Relaxed structures from a DFT study of these cases:
- the sublimation Ba2(C9H10BN6)4(s) → Ba2(C9H10BN6)4(g) (C9H10BN6 has SMILES c1cnn([BH-](n2cccn2)n2cccn2)c1); molecular crystal, an ordered model of a disordered crystal
- the sublimation 1/2 Ba2(C9H10BN6)4(s) → BaB2C18H20N12(g) (C9H10BN6 has SMILES c1cnn([BH-](n2cccn2)n2cccn2)c1); molecular crystal, an ordered model of a disordered crystal
- gaseous Ba2(C9H10BN6)4 in the saturated vapor over solid Ba2(C9H10BN6)4 (C9H10BN6 has SMILES c1cnn([BH-](n2cccn2)n2cccn2)c1); molecular crystal, an ordered model of a disordered crystal
- gaseous BaB2C18H20N12 in the saturated vapor over solid Ba2(C9H10BN6)4 (C9H10BN6 has SMILES c1cnn([BH-](n2cccn2)n2cccn2)c1); molecular crystal, an ordered model of a disordered crystal
- gaseous Ba2(C9H10BN6)4 (C9H10BN6 has SMILES c1cnn([BH-](n2cccn2)n2cccn2)c1); an ordered model of a disordered crystal
- gaseous BaB2C18H20N12, the monomer of Ba2(C9H10BN6)4 (C9H10BN6 has SMILES c1cnn([BH-](n2cccn2)n2cccn2)c1); an ordered model of a disordered crystal

They can include metastable forms, forms that only their symmetry keeps from distorting, and reference structures, such as a clean host or a free molecule. Many lattices were held, and may come from another functional.

The crystal (Ba2(C9H10BN6)4), relaxed in rev-vdW-DF2 with the lattice free:
{"group": "C2/c", "cell": {"a": 19.881, "b": 15.912, "c": 16.4, "beta": 119.24}, "sites": [["B", "8f", 0.0101, 0.3358, 0.3855], ["B", "8f", 0.1282, 0.002, 0.3007], ["Ba", "8f", 0.1465, 0.493, 0.0829], ["C", "8f", 0.0029, 0.2422, 0.5112], ["C", "8f", 0.0229, 0.4342, 0.8782], ["C", "8f", 0.0521, 0.225, 0.6052], ["C", "8f", 0.0792, 0.4553, 0.8533], ["C", "8f", 0.0803, 0.4574, 0.3538], ["C", "8f", 0.1, 0.2447, 0.2368], ["C", "8f", 0.1015, 0.0356, 0.1331], ["C", "8f", 0.1074, 0.1491, 0.8435], ["C", "8f", 0.1098, 0.2868, 0.6339], ["C", "8f", 0.119, 0.1122, 0.4112], ["C", "8f", 0.1439, 0.0522, 0.0882], ["C", "8f", 0.1517, 0.2207, 0.8818], ["C", "8f", 0.1698, 0.1596, 0.4877], ["C", "8f", 0.18, 0.2457, 0.2842], ["C", "8f", 0.1991, 0.3193, 0.2529], ["C", "8f", 0.2209, 0.0491, 0.1601], ["C", "8f", 0.2257, 0.1976, 0.8989], ["C", "8f", 0.2428, 0.1369, 0.5014], ["H", "8f", 0.0026, 0.3722, 0.8844], ["H", "8f", 0.0396, 0.0309, 0.1058], ["H", "8f", 0.047, 0.1367, 0.82], ["H", "8f", 0.048, 0.1743, 0.6469], ["H", "8f", 0.0488, 0.2099, 0.0403], ["H", "8f", 0.05, 0.2953, 0.3628], ["H", "8f", 0.0563, 0.1088, 0.3748], ["H", "8f", 0.0585, 0.0047, 0.2632], ["H", "8f", 0.0596, 0.2004, 0.2392], ["H", "8f", 0.1117, 0.4131, 0.8335], ["H", "8f", 0.113, 0.4136, 0.3359], ["H", "8f", 0.1227, 0.0638, 0.0142], ["H", "8f", 0.1329, 0.2803, 0.896], ["H", "8f", 0.1561, 0.2044, 0.5272], ["H", "8f", 0.1597, 0.2968, 0.7027], ["H", "8f", 0.2014, 0.3383, 0.4475], ["H", "8f", 0.2185, 0.2, 0.3346], ["H", "8f", 0.222, 0.2647, 0.0726], ["H", "8f", 0.2268, 0.4428, 0.8447], ["H", "8f", 0.2443, 0.1545, 0.727], ["N", "8f", 0.0076, 0.4963, 0.1054], ["N", "8f", 0.0286, 0.4296, 0.3795], ["N", "8f", 0.0306, 0.3106, 0.4873], ["N", "8f", 0.0744, 0.3137, 0.1811], ["N", "8f", 0.0969, 0.3381, 0.5625], ["N", "8f", 0.1355, 0.3601, 0.1899], ["N", "8f", 0.1512, 0.0237, 0.2256], ["N", "8f", 0.1532, 0.0884, 0.8386], ["N", "8f", 0.1605, 0.0649, 0.3825], ["N", "8f", 0.2254, 0.032, 0.2429], ["N", "8f", 0.2266, 0.1174, 0.8735], ["N", "8f", 0.2374, 0.0792, 0.4385]]}

A free molecule (4 B, 2 Ba, 36 C, 40 H and 24 N atoms), relaxed in rev-vdW-DF2:
106
pbc="F F F"
H 4.994 5.907 -0.533
H 0.015 3.944 -6.736
H 5.991 -1.166 -4.844
H -4.994 -5.907 0.533
H -0.015 -3.944 6.736
H -5.991 1.166 4.844
H -2.158 4.995 0.983
H 2.158 -4.995 -0.983
H -0.037 1.304 6.86
H 0.037 -1.304 -6.86
H 5.41 5.184 -3.168
H 2.761 4.104 -6.475
H 5.828 1.518 -5.484
H -5.41 -5.184 3.168
H -2.761 -4.104 6.475
H -5.828 -1.518 5.484
H -1.218 3.369 3.009
H 1.218 -3.369 -3.009
H 1.745 2.504 5.119
H -1.745 -2.504 -5.119
H 3.091 4.094 0.325
H -0.766 2.669 -4.415
H 4.026 -1.476 -2.927
H -3.091 -4.094 -0.325
H 0.766 -2.669 4.415
H -4.026 1.476 2.927
H -0.496 4.387 -1.145
H 0.496 -4.387 1.145
H -1.721 -0.095 5.178
H 1.721 0.095 -5.178
H 4.447 -0.659 0.11
H -4.447 0.659 -0.11
H 3.88 1.726 1.382
H -3.88 -1.726 -1.382
H 4.574 3.563 -4.872
H -4.574 -3.563 4.872
H 2.116 2.8 2.667
H -2.116 -2.8 -2.667
H 2.04 -2.013 0.194
H -2.04 2.013 -0.194
C 4.536 5.097 -1.09
C 0.635 3.595 -5.918
C 5.321 -0.416 -4.438
C -4.536 -5.097 1.09
C -0.635 -3.595 5.918
C -5.321 0.416 4.438
C -1.339 4.284 0.949
C 1.339 -4.284 -0.949
C -0.004 1.24 5.778
C 0.004 -1.24 -5.778
C 4.759 4.749 -2.415
C 2.017 3.684 -5.805
C 5.255 0.931 -4.774
C -4.759 -4.749 2.415
C -2.017 -3.684 5.805
C -5.255 -0.931 4.774
C -0.887 3.467 1.978
C 0.887 -3.467 -1.978
C 0.903 1.847 4.922
C -0.903 -1.847 -4.922
C 3.576 4.172 -0.646
C 0.234 2.956 -4.735
C 4.328 -0.575 -3.459
C -3.576 -4.172 0.646
C -0.234 -2.956 4.735
C -4.328 0.575 3.459
C -0.495 3.981 -0.134
C 0.495 -3.981 0.134
C -0.866 0.528 4.925
C 0.866 -0.528 -4.925
C 3.503 -0.331 0.534
C -3.503 0.331 -0.534
C 3.238 0.876 1.172
C -3.238 -0.876 -1.172
N 3.977 3.681 -2.714
N 2.389 3.129 -4.625
N 4.28 1.511 -4.03
N -3.977 -3.681 2.714
N -2.389 -3.129 4.625
N -4.28 -1.511 4.03
N 0.153 2.729 1.509
N -0.153 -2.729 -1.509
N 0.583 1.5 3.648
N -0.583 -1.5 -3.648
N 3.243 3.316 -1.626
N 1.292 2.676 -3.955
N 3.702 0.588 -3.213
N -3.243 -3.316 1.626
N -1.292 -2.676 3.955
N -3.702 -0.588 3.213
N 0.406 3.044 0.206
N -0.406 -3.044 -0.206
N 0.514 -0.685 -3.639
N -0.514 0.685 3.639
B 3.841 2.998 -4.09
B -3.841 -2.998 4.09
B 1.238 2.015 2.365
B -1.238 -2.015 -2.365
C 2.279 -1.022 0.574
C -2.279 1.022 -0.574
N 1.932 0.888 1.544
N -1.932 -0.888 -1.544
N 1.324 -0.282 1.176
N -1.324 0.282 -1.176
Ba 1.454 1.137 -1.635
Ba -1.454 -1.137 1.635

A free molecule (4 B, 2 Ba, 36 C, 40 H and 24 N atoms), relaxed in rev-vdW-DF2:
106
pbc="F F F"
H -5.35 -5.515 -1.031
H -6.601 0.668 4.179
H -0.947 -4.821 6.027
H 5.35 5.515 1.031
H 6.601 -0.668 -4.179
H 0.947 4.821 -6.027
H -4.049 1.317 -3.527
H 4.049 -1.317 3.527
H 1.93 -1.397 -6.565
H -1.93 1.397 6.565
H -5.877 -5.371 1.679
H -6.514 -2.079 4.471
H -3.633 -4.909 5.384
H 5.877 5.371 -1.679
H 6.514 2.079 -4.471
H 3.633 4.909 -5.384
H -1.658 0.216 -4.366
H 1.658 -0.216 4.366
H 0.115 -2.954 -5.176
H -0.115 2.954 5.176
H -3.414 -3.575 -1.399
H -4.443 1.198 2.542
H 0.117 -3.186 4.071
H 3.414 3.575 1.399
H 4.443 -1.198 -2.542
H -0.117 3.186 -4.071
H -4.444 0.166 -1.043
H 4.444 -0.166 1.043
H 2.397 0.715 -4.85
H -2.397 -0.715 4.85
H 0.742 -4.27 1.185
H -0.742 4.27 -1.185
H -0.815 -4.251 -1.096
H 0.815 4.251 1.096
H -5.23 -4.053 3.696
H 5.23 4.053 -3.696
H -1.232 -2.903 -3.077
H 1.232 2.903 3.077
H 1.924 -1.773 1.172
H -1.924 1.773 -1.172
C -4.895 -4.867 -0.289
C -5.893 -0.033 3.751
C -1.459 -4.335 5.204
C 4.895 4.867 0.289
C 5.893 0.033 -3.751
C 1.459 4.335 -5.204
C -3.414 0.61 -3.004
C 3.414 -0.61 3.004
C 1.505 -1.223 -5.583
C -1.505 1.223 5.583
C -5.173 -4.811 1.07
C -5.865 -1.413 3.91
C -2.812 -4.391 4.897
C 5.173 4.811 -1.07
C 5.865 1.413 -3.91
C 2.812 4.391 -4.897
C -2.208 0.074 -3.439
C 2.208 -0.074 3.439
C 0.598 -2.021 -4.901
C -0.598 2.021 4.901
C -3.904 -3.889 -0.48
C -4.802 0.238 2.911
C -0.914 -3.51 4.207
C 3.904 3.889 0.48
C 4.802 -0.238 -2.911
C 0.914 3.51 -4.207
C -3.621 0.024 -1.742
C 3.621 -0.024 1.742
C 1.744 -0.144 -4.714
C -1.744 0.144 4.714
C 0.619 -3.47 0.462
C -0.619 3.47 -0.462
C -0.171 -3.48 -0.682
C 0.171 3.48 0.682
N -4.384 -3.859 1.629
N -4.819 -1.907 3.202
N -3.033 -3.642 3.788
N 4.384 3.859 -1.629
N 4.819 1.907 -3.202
N 3.033 3.642 -3.788
N -1.743 -0.763 -2.476
N 1.743 0.763 2.476
N 0.333 -1.435 -3.704
N -0.333 1.435 3.704
N -3.595 -3.284 0.679
N -4.155 -0.891 2.579
N -1.864 -3.093 3.354
N 3.595 3.284 -0.679
N 4.155 0.891 -2.579
N 1.864 3.093 -3.354
N -2.613 -0.805 -1.426
N 2.613 0.805 1.426
N -1.037 0.269 3.58
N 1.037 -0.269 -3.58
B -4.402 -3.398 3.101
B 4.402 3.398 -3.101
B -0.691 -1.895 -2.665
B 0.691 1.895 2.665
C 1.221 -2.199 0.459
C -1.221 2.199 -0.459
N -0.044 -2.278 -1.302
N 0.044 2.278 1.302
N 0.813 -1.472 -0.603
N -0.813 1.472 0.603
Ba -1.728 -1.25 1.249
Ba 1.728 1.25 -1.249

A free molecule (2 B, 1 Ba, 18 C, 20 H and 12 N atoms), relaxed in rev-vdW-DF2:
53
pbc="F F F"
H 4.309 -4.145 -4.379
H 3.508 -6.223 -2.739
H -2.816 -2.524 3.212
H -4.76 4.588 -0.29
H 1.864 4.132 4.561
H -1.674 -1.542 -5.263
H -3.255 0.051 4.11
H -4.252 3.734 2.287
H -0.826 3.545 4.794
H 1.661 -5.029 -1.067
H 0.558 -2.874 -4.318
H -1.146 -2.161 1.039
H -2.701 3.474 -1.742
H 2.542 3.031 2.125
H -2.385 0.084 -3.15
H 3.891 0.602 1.153
H 2.365 -1.696 0.984
H -2.651 2.4 3.581
H 0.686 -2.757 -0.603
H 3.706 1.67 -1.4
N 2.96 -2.987 -3.262
C 3.584 -4.13 -3.568
C 3.175 -5.19 -2.73
C -2.422 -1.595 2.813
C -3.947 3.965 0.066
C 1.227 3.6 3.862
C -1.195 -1.45 -4.294
C -2.655 -0.308 3.28
C -3.707 3.546 1.368
C -0.125 3.315 3.997
C 2.248 -4.612 -1.88
C -0.077 -2.138 -3.836
C -1.571 -1.418 1.712
C -2.899 3.4 -0.675
C 1.574 3.042 2.623
C -1.557 -0.618 -3.225
C 3.337 0.226 0.299
C 2.574 -0.936 0.235
N -1.975 0.564 2.495
N -2.586 2.784 1.379
N -0.534 2.634 2.898
N 2.135 -3.296 -2.219
N 0.187 -1.725 -2.577
N -1.301 -0.115 1.524
N -2.077 2.687 0.116
N 0.512 2.459 2.041
N -0.721 -0.785 -2.182
N 2.47 0.008 -1.799
B -1.964 2.105 2.629
B 1.233 -2.255 -1.57
C 3.246 0.768 -1
N 2.066 -1.041 -1.025
Ba 0.161 1.136 -0.387

A free molecule (2 B, 1 Ba, 18 C, 20 H and 12 N atoms), relaxed in rev-vdW-DF2:
53
pbc="F F F"
H 4.003 4.224 4.886
H 4.707 1.721 5.822
H -5.364 -2.363 1.238
H 0.415 -6.108 -3.274
H -1.79 1.736 -4.778
H 3.956 3.56 -1.634
H -4.937 -2.887 -1.441
H -1.933 -4.755 -3.815
H -3.096 -0.691 -4.583
H 3.418 0.01 4.082
H 3.502 3.557 1.104
H -2.913 -1.425 2.096
H 1.65 -4.507 -1.405
H -0.032 1.681 -2.647
H 2.674 1.271 -2.488
H -2.189 3.68 2.7
H 0.556 3.665 3.112
H -3.166 -2.727 -3.171
H 1.916 0.086 2.08
H -2.649 1.271 1.429
N 2.921 3.17 3.426
C 3.719 3.248 4.499
C 4.077 1.971 4.975
C -4.453 -2.237 0.663
C 0.063 -5.172 -2.853
C -1.645 0.95 -4.045
C 3.407 2.836 -1.042
C -4.257 -2.507 -0.685
C -1.122 -4.507 -3.137
C -2.311 -0.266 -3.965
C 3.438 1.096 4.112
C 3.2 2.853 0.334
C -3.208 -1.762 1.104
C 0.693 -4.358 -1.901
C -0.747 0.926 -2.968
C 2.756 1.674 -1.481
C -1.47 2.914 2.43
C -0.098 2.929 2.653
N -2.974 -2.208 -1.002
N -1.172 -3.376 -2.392
N -1.826 -0.954 -2.902
N 2.753 1.833 3.195
N 2.477 1.758 0.667
N -2.316 -1.745 0.098
N -0.052 -3.273 -1.621
N -0.857 -0.224 -2.28
N 2.191 1.021 -0.449
N -0.569 0.999 1.632
B -2.32 -2.333 -2.401
B 1.9 1.313 2.046
C -1.712 1.691 1.788
N 0.421 1.773 2.172
Ba 0.363 -1.034 0.016
